{"formula": "α-BeO", "case": "Se substitutional on O", "xc": "r2SCAN", "r_min(Se–O), charge state q = +6 [angstrom]": 1.74, "selenium displacement from the lattice site in the +6 charge state [angstrom]": 1.25, "r_min(Se–O), charge state q = +4 [angstrom]": 1.86, "selenium displacement from the lattice site in the +4 charge state [angstrom]": 0.58, "r_min(Se–O), charge state q = +3 [angstrom]": 1.87, "selenium displacement from the lattice site in the +3 charge state [angstrom]": 0.36}
{"formula": "Al", "sg": "Fm-3m, No. 225", "case": "substitutional Fe atom", "xc": "r2SCAN", "Fe site moment, m(Fe) [Bohr magnetons]": 2.31, "relaxation volume [Å3]": -8.0, "d_min(Fe-Al) [angstrom]": 2.76}
{"formula": "amorphous InGaZnO4 of low density (5.24 g/cm³)", "case": "O atom (neighbours Ga at 1.85 Å (which has 4 O), Ga at 1.86 Å (4 O), In at 2.14 Å (5 O)), defect-free, quenched sample 7, 1 eV broadening, energy scale calibrated to ZnO's measured peak", "xc": "r2SCAN with a full core hole", "remark": "not checked against measurements; a learned potential made the glass", "peak absorption cross section at the oxygen K edge (1st peak out of 3) [Mb]": 1.01, "oxygen K-edge photoabsorption cross section at peak 2 of 3 [Mb]": 0.57, "absolute height of the 3rd of 3 oxygen K-edge absorption peaks [Mb]": 0.34}
{"formula": "amorphous In-Ga-Zn oxide (In:Ga:Zn = 2:3:1)", "case": "O atom (bonded to 2 In and 2 Ga; 3.84 Å from the defect) at interstitial H (charge -1; as a hydroxyl; nearest metals In at 2.6 Å, Ga at 2.8 Å, In at 2.9 Å, Ga at 3.0 Å and In at 3.1 Å)", "xc": "HSE06 on r2SCAN geometries", "remark": "such values missed their lab check; a learned potential made the glass; metals trap two of the electrons, and in HSE06 such forms are almost never as stable as charge +1; includes a lasting rearrangement of the glass", "¹⁷O C_Q [MHz]": 3.28}
{"formula": "polar orthorhombic HfO2 (space group Pca2_1) with 6.25% of the cations replaced by La and 6.25% by V", "case": "at zero stress, single quasirandom Hf28La2V2O64 supercell without domain walls, tensor axes: 1 long axis, 3 along P (P = 0 in fluorite)", "xc": "HSE06", "remark": "not checked against measurements; uncertain, as one strain is very soft; functionals disagree widely", "piezoelectric charge constant d33 [pm/V]": 0.1}
{"formula": "bare Cu(100)", "case": "surface Cu atom (bonded to 8 Cu, and to Cl of the adsorbate; level with the adsorbate-free surface's top heavy atom; one of 6 alike) beside the adsorbed product of the step WCl5 → WCl4* + Cl*, coverage 0.99 per nm²", "xc": "RPBE ΔSCF on r2SCAN+rVV10 geometries", "remark": "its lab check passed, but had no case like this; may be in another magnetic state; the product may have lower forms", "E_B(Cu 2p3/2) (E_F = 0, calibrated to one experimental line) [eV]": 932.35, "XPS chemical shift of Cu 2p3/2 from the substrate component [eV]": -0.46}
{"formula": "intermediate minimum on the potential energy surface for the gas-phase ligand exchange WH3(O)Cl + BH3 → WH4(O) + BH2Cl", "case": "singlet, with both the reactant and the product bonds", "xc": "ωB97X-D3(BJ)", "B–Cl distance (bond formed in the reaction) [angstrom]": 1.92, "Mayer bond index of the B-Cl bond that the reaction creates": 0.82}
{"formula": "hydrogen-passivated Si0.5Ge0.5(100)-2×1 surface (one H on each dimer atom)", "case": "C atom (in C5H5Mg; bonded to H, 2 C and Mg; one of 5 alike) of the adsorbed product of the step Si-H* + MgCp2 → Si-Mg(C5H5)* + CpH, 0.82 nm⁻² coverage", "xc": "HSE06 ΔSCF on r2SCAN+rVV10 geometries", "remark": "not checked against measurements; one random arrangement of the alloy; the product may have lower forms", "ΔE_B(C 1s) relative to C bound to H, 2 C and Mg in the free Mg(C5H5)2 molecule [eV]": -0.52}
{"formula": "AlH(CH3)2* on Al-terminated Ni2Al3(10-11)", "xc": "detailed balance with unit sticking on RPBE//rev-vdW-DF2", "remark": "the same calculation in rev-vdW-DF2 missed its lab check on binding energies", "log10 of the rate constant for desorption in s⁻¹ at 200 °C": 3.7, "log10 of the rate constant for desorption in s⁻¹ at 300 °C": 5.9, "log10 of the rate constant for desorption in s⁻¹ at 400 °C": 7.5}
{"formula": "SiIOCH(CH3)2* → CH3CH(CH3)O* + SiI* on the Si-terminated C49-TiSi2(021) surface (a < c < b)", "xc": "RPBE//rev-vdW-DF2", "transition-state energy relative to the adsorbed reactant [eV]": 0.59}
{"formula": "polar orthorhombic HfO2 (space group 29) with cation-site Be at 3.12% and compensating O vacancies on 1.56% of the O sublattice", "case": "(001) layer under equibiaxial strain of +2%, one Hf31BeO63 special quasi-random cell, domain-wall-free switching with interchange of spacer and polar sublayers", "xc": "HSE06 on r2SCAN+rVV10 geometries", "remark": "not checked against measurements; the path passes a structure below both polar states", "polarization switching barrier [meV per formula unit]": 25.4}
{"formula": "H/Si(111) at a coverage of one H on every top-layer Si atom", "case": "etch step (*Si)GeBr3 + HBr(g) → *SiH + GeBr4(g) (HBr breaking the last Ge-Si back bond), A_cell = 1.15 nm²", "xc": "r2SCAN+rVV10", "remark": "not checked against measurements", "adsorption energy E_ads before reaction (negative = exothermic) [eV]": -0.24, "ΔE (separated reactants → separated products) [eV]": 0.06, "energy of the adsorbed products relative to the separated reactants [eV]": -0.29, "E_des of the gaseous product [eV]": 0.35}